delta′-Ti2N, neutral Ti vacancy defect, 30-atom cell, Ti-rich; PBEsol; formation energy E_f: 4.14 eV
rhombohedral LaAgO2 (space group R-3m), neutral O vacancy defect, 28-atom cell, from the pure elements; PBE; formation energy E_f: 4.09 eV
rhombohedral MgZnSn2O6 (space group R3), neutral Zn vacancy defect, 40-atom cell, from the pure elements; SevenNet-0+D3(BJ) (machine-learned potential); formation energy E_f: 5.32 eV
GaVC2 (space group R3m), neutral C vacancy (next to 1 Ga and 3 V), 28-atom cell, from the pure elements; r2SCAN (remark: doubtful: it includes the strain energy of another functional's geometry); formation energy E_f: 1.89 eV
Sc6InN7 (space group C2/m), neutral N vacancy (site 4 of 4), 42-atom cell, from the pure elements; PET-MAD-S 1.6 (machine-learned potential); formation energy E_f: 4.50 eV
LiInO2 (space group P4/nmm), neutral Li-on-In antisite, under +1.5% of biaxial strain in the (001) plane (on the ordered crystal's own axes), 32-atom cell, from the pure elements; PBEsol+D3 (remark: doubtful: it includes the strain energy of another functional's geometry); formation energy E_f: 2.78 eV
ScAl2InO6 (space group R3), neutral Al vacancy (site 2 of 2), 40-atom cell, from the pure elements; MACE-MPA-0 (machine-learned potential); formation energy E_f: 11.10 eV
monoclinic GaAlPSb (space group Cm), neutral P-on-Sb antisite, under -1.5% of biaxial strain in the (10-10) plane (on the ordered crystal's own axes), 36-atom cell, from the pure elements; SevenNet-l3i5+D3(BJ) (machine-learned potential); formation energy E_f: -0.85 eV
orthorhombic HfZr3O8 (space group Pmm2), neutral O vacancy defect (site 4 of 6), 24-atom cell, from the pure elements; LDA (remark: doubtful: it includes the strain energy of another functional's geometry); formation energy E_f: 6.66 eV
hexagonal MoWSe4 (space group P-6m2), neutral H interstitial, 24-atom cell, from the pure elements; PBE+D3(BJ); formation energy E_f: 1.04 eV
wurtzite InN, neutral O interstitial, 36-atom cell, N-rich; vdW-DF-cx (remark: doubtful: it includes the strain energy of another functional's geometry); formation energy E_f: 0.94 eV
trigonal HfSe2 (space group P-3m1), neutral Se vacancy defect, under -1.5% of biaxial strain in the (0001) plane, 27-atom cell, Hf-rich; PBE+D3(BJ); formation energy E_f: 1.44 eV
TaNbC (space group C2/m), neutral Ta-on-Nb antisite, under +1.5% of biaxial strain in the (11-20) plane, 24-atom cell, from the pure elements; PET-MAD-S 1.6 (machine-learned potential); formation energy E_f: -0.12 eV
orthorhombic Li2TaNbO6 (space group Amm2), neutral O vacancy defect (next to 1 Li, 1 Nb and 1 Ta), 30-atom cell, from the pure elements; SevenNet-l3i5 (machine-learned potential); formation energy E_f: 5.08 eV
orthorhombic CdZn2S2Se (space group Imm2), neutral Zn-on-Cd antisite, 30-atom cell, from the pure elements; PET-OMAD-S (machine-learned potential); formation energy E_f: -0.30 eV
rhombohedral Zr3C2 (space group R-3c), neutral Zr vacancy defect, 30-atom cell, C-rich; r2SCAN; formation energy E_f: 3.78 eV
YAu4Ag (space group F-43m), neutral Ag-on-Y antisite, 24-atom cell, from the pure elements; PET-OMAD-S (machine-learned potential); formation energy E_f: 2.94 eV
Al3As2Sb (space group I-4m2), neutral Al-on-Sb antisite, 30-atom cell, from the pure elements; PET-OMat-S (machine-learned potential); formation energy E_f: 2.18 eV
Nb7MoN8 (space group Pmm2), neutral Nb vacancy (site 2 of 5), 32-atom cell, from the pure elements; rev-vdW-DF2 (remark: doubtful: it includes the strain energy of another functional's geometry); formation energy E_f: 2.52 eV
YSc2N3 (space group P4/mmm), neutral N vacancy (next to 6 Sc), 48-atom cell, from the pure elements; LDA; formation energy E_f: 3.77 eV
B3N2P (space group P3m1), neutral B vacancy (next to 3 N), 24-atom cell, from the pure elements; MACE-MPA-0 (machine-learned potential); formation energy E_f: 2.69 eV
AlB2-type HfB2, neutral H interstitial, 24-atom cell, Hf-rich; PBE (remark: doubtful: it includes the strain energy of another functional's geometry); formation energy E_f: 1.77 eV
rhombohedral HfTiC2 (space group R-3m), neutral Hf-on-Ti antisite, 28-atom cell, from the pure elements; PET-OMat-S (machine-learned potential); formation energy E_f: -0.20 eV
α-Zr (space group P63/mmc), neutral Zr interstitial, 36-atom cell, from the pure elements; EAM (force field); formation energy E_f: 3.30 eV